Computed values

r²SCAN+SOC predicts that vanadium incorporated on the Nb sublattice in Mo3 Nb2 Ta1 (space group P4/mmm) (1 in 8) (remark: doubtful: it includes the strain energy of another functional's geometry) has a substitution energy of 0.2 eV.

r²SCAN+SOC predicts that the Bi_{Si} defect (site 4 of 5) in C7 Si5 (space group Pmm2) (1 in 20) (remark: doubtful: it includes the strain energy of another functional's geometry) has a substitution energy of 7.4 eV.

r²SCAN+SOC gives the W_{Sc} defect in In1 N1 Sc2 Y1 (space group P2/m) (1 in 12) (remark: doubtful: it includes the strain energy of another functional's geometry) a substitution energy of 3.0 eV.

r2SCAN meta-GGA predicts that the W_{Nb} defect in L12 NbIr3 (1 in 8) has a substitution energy of 1.4 eV.

optB86b-vdW predicts that the Mo_{Ti} defect in Ir1 Sr1 Ti1 (space group P4/nmm) (1 in 8) (remark: doubtful: it includes the strain energy of another functional's geometry) has a substitution energy of 1.4 eV.

HSE06 hybrid DFT predicts that the Hg_{Zn} defect in Ag2ZnI4 (silver tetraiodozincate) (space group Pmn21) (1 in 4) has a substitution energy of 1.0 eV.

GGA-PBEsol predicts that Y substituting for La in LaPtBN (space group P4/nmm) (1 in 8) has a substitution energy of -0.1 eV.

GGA-PBEsol gives the Zr_{Ta} defect (12-fold site) in Cu6 Ta7 (space group R-3m) (1 in 28) a substitution energy of 0.2 eV.

PET-OMat-S (machine-learned potential) predicts that the Si_{B} defect in B2 O6 Sr3 (space group R-3c) (1 in 8) has a substitution energy of 1.6 eV.

MS0 predicts that Ga substituting for Pb (6-fold site) in Pb2STe (space group Pmc21) (1 in 16) (remark: doubtful: it includes the strain energy of another functional's geometry) has a substitution energy of 0.6 eV.

r2SCAN meta-GGA predicts that the P_{As} defect in As1 Pt5 Zn1 (space group P4/mmm) (1 in 4) has a substitution energy of -0.7 eV.

PET-OMat-S (machine-learned potential) gives Ti substituting for Sn in Sr2SnO4 (space group Cmce) (1 in 4) a substitution energy of -4.5 eV.